Computed values

hybrid DFT (HSE06) predicts that a Si vacancy near the interface of SiO2 on the (0001) and (000-1) faces of 4H-SiC (4H-SiC(0001) Si face against SiO2, interface 1, 5.8 Å into the 4H-SiC, 4 C nearest neighbours) (remark: one site in one model; one charge is only metastable; this method missed its lab check) has a transition level above valence band of 4H-SiC (-2/-3) of 3.14 eV, a transition level below conduction band of 4H-SiC (-2/-3) of 0.00 eV, a transition level above valence band of amorphous SiO2 (-2/-3) of 5.23 eV and a transition level below conduction band of amorphous SiO2 (-2/-3) of 2.25 eV.